When the etch step (*O)SiF3 + Cl2(g) → *OCl + SiClF3(g) (Cl2 breaking the last Si-O back bond; once the site has reacted with 2 HF) on α-cristobalite SiO2(101) with 4.9 NH2 per nm² (1.63 nm² cell) is calculated with RPBE//r²SCAN+rVV10 (remark: not checked against measurements; the surface is metastable, as it has a lower form), the ΔE_ads prior to reaction (< 0 when bound) is -0.13 eV, the energy of the separated products relative to the separated reactants is 1.20 eV, the reaction energy ΔEr (free reactants to adsorbed products, desorption excluded) is 1.51 eV and the desorption energy of the gas-phase product is -0.31 eV.